Computed values

HSEsol gives SrRuO3 (C2221) a density of states N(E) averaged over approximately E_F ± 0.4 eV of 0.383 states/eV per atom. r2SCAN gives Ti5MnIr6 (Immm, orthorhombic) a density of states N(E) averaged over approximately E_F ± 0.4 eV of 0.585 states/eV per atom, a spin polarization near E_F of -15.20 % and a maximum spin magnetic moment on a single atom of 3.861 μB. LDA predicts that Pb substituting for Ta in Ta2WMo2Si3 (C2/c) (1 in 8) has a density of states N(E) averaged over approximately E_F ± 0.4 eV of 0.555 states/eV per atom. r2SCAN+SOC gives AgCu2SbSe4 (I-42m, tetragonal) a density of states N(E) averaged over approximately E_F ± 0.4 eV of 0.224 states/eV per atom. mBEEF gives a P atom occupying a Te lattice site (PTe) in NiTe (nickel(II) telluride) (R3m, rhombohedral) (1/15 substitution) a density of states N(E) averaged over approximately E_F ± 0.4 eV of 0.499 states/eV per atom. HSE06 gives a neutral vacancy on the Li sublattice (VLi) (12-fold site) in Li3PrSb2 (P-3m1, trigonal) (supercell of 36 atoms) (remark: doubtful: the run may have ended in a false, metastable or unconverged electronic or spin state) a density of states N(E) averaged over approximately E_F ± 0.4 eV of 0.495 states/eV per atom, a spin polarization near E_F of 67.72 %, a M_tot per cell of 12.03 μB and a maximum spin magnetic moment on a single atom of 2.227 μB. HISS predicts that SrRh2B2N (I4/mmm, tetragonal) has a density of states N(E) averaged over approximately E_F ± 0.4 eV of 0.145 states/eV per atom. BEEF-vdW gives a neutral Ge antisite on the Pd site (GePd) (10-fold site) in Ca2Pd6Ge3 (P31m, trigonal) (supercell of 33 atoms) a density of states N(E) averaged over approximately E_F ± 0.4 eV of 0.487 states/eV per atom. r2SCAN+SOC gives a neutral vacancy on the Ta sublattice (VTa) in Hf2TiTaN (P4/mmm, tetragonal) (supercell of 40 atoms) a density of states N(E) averaged over approximately E_F ± 0.4 eV of 0.680 states/eV per atom. r2SCAN+SOC gives an As atom occupying a Ge lattice site (AsGe) in Sc4Ru7Ge6 (Im-3m, cubic) (1/12 substitution) a density of states N(E) averaged over approximately E_F ± 0.4 eV of 0.686 states/eV per atom. LDA gives Cr4GeSe8 (F-43m, cubic) a density of states N(E) averaged over approximately E_F ± 0.4 eV of 0.347 states/eV per atom, a spin polarization near E_F of 62.97 % and a maximum spin magnetic moment on a single atom of 3.077 μB. r2SCAN gives a Ge atom occupying a Sn lattice site (GeSn) in Cu3Sn (P63/mmc, hexagonal) (1/6 substitution) a density of states N(E) averaged over approximately E_F ± 0.4 eV of 0.266 states/eV per atom. TM predicts that a Sb atom occupying an Ir lattice site (SbIr) in NbIr (P4/mmm, tetragonal) (1/16 substitution) has a density of states N(E) averaged over approximately E_F ± 0.4 eV of 0.741 states/eV per atom. HSE06 gives TaW (R3) a density of states N(E) averaged over approximately E_F ± 0.4 eV of 0.658 states/eV per atom. PBEsol gives a Co atom occupying a Cu lattice site (CoCu) in BaCu2Ga5 (Immm, orthorhombic) (1/8 substitution) a density of states N(E) averaged over approximately E_F ± 0.4 eV of 0.345 states/eV per atom. LDA predicts that a C atom occupying a Si lattice site (CSi) in Ti5Si3 (pentatitanium trisilicide) (P63/mcm, hexagonal) (16.7% C-doped) has a density of states N(E) averaged over approximately E_F ± 0.4 eV of 0.680 states/eV per atom. r2SCAN predicts that Mg11AuZn2Ga2 (P1) (far pair) has a density of states N(E) averaged over approximately E_F ± 0.4 eV of 0.350 states/eV per atom. r2SCAN predicts that Zn substituting for In in La6In2NO (Fm-3m) (1 in 8) has a density of states N(E) averaged over approximately E_F ± 0.4 eV of 0.554 states/eV per atom. r2SCAN gives a Ru atom occupying an Ir lattice site (RuIr) in Ti5TaIr2 (P-4m2, tetragonal) (1/8 substitution) a density of states N(E) averaged over approximately E_F ± 0.4 eV of 1.105 states/eV per atom. PBEsol gives a Bi atom occupying a Sn lattice site (BiSn) in SrIr2GaSn (Cmme, orthorhombic) (1/6 substitution) a density of states N(E) averaged over approximately E_F ± 0.4 eV of 0.452 states/eV per atom. r2SCAN predicts that an As atom occupying a N lattice site (AsN) in Sc3GeN2 (P63/mmc, hexagonal) (1/12 substitution) has a density of states N(E) averaged over approximately E_F ± 0.4 eV of 0.203 states/eV per atom. rMS-RPBEl predicts that a Sn atom occupying a Tl lattice site (SnTl) in Hf2TlC MAX phase (1/8 substitution) has a density of states N(E) averaged over approximately E_F ± 0.4 eV of 0.243 states/eV per atom. HISS predicts that a Bi atom occupying a Sn lattice site (BiSn) (6-fold site) in AgIn3Sn2S8 (R3m, rhombohedral) (1/4 substitution) has a density of states N(E) averaged over approximately E_F ± 0.4 eV of 0.050 states/eV per atom. r2SCAN predicts that a Ta atom occupying a Ti lattice site (TaTi) (site 2 of 2) in Ti2Ir3Rh3 (P-6m2, hexagonal) (1/6 substitution) has a density of states N(E) averaged over approximately E_F ± 0.4 eV of 0.732 states/eV per atom.